First-principles data

At the HSE06 with spin–orbit coupling level, electrons in monoclinic Ag$_2$SiS$_3$ (No. 14) shows a highest power factor over relaxation time (with a coefficient of at least 100 microvolt per K, 900 K) of 10 ×10¹⁰ W/(m K² s).